Computed values

Task: estimate the r²SCAN result for ScNbZn6 in P4/mmm.
Answer: reflectivity (450 nm) 42 %, reflectivity (550 nm) 45 %, reflectivity (633 nm) 57 % and reflectivity (650 nm) 59 %

Task: estimate the r²SCAN result for ScHfFeCo in F-43m.
Answer: perceptual lightness L* 75, redness (a*) 4, b* 0.00 and metric chroma C*_ab 4

Q: What does r²SCAN give for Ni9GaB8 in Cmcm?
A: The Ni-3d N(E_F) per eV per Ni atom is 0.63, the Ga-4s N(E_F) per eV per Ga atom is 0.096, the Ga-4p N(E_F) per eV per Ga atom is 0.14 and the B-2p N(E_F) per eV per B atom is 0.22.

Q: What does r2SCAN+rVV10 give for HfVTe4 in C2/m?
A: The cell volume per atom is 28.4 Å3/atom.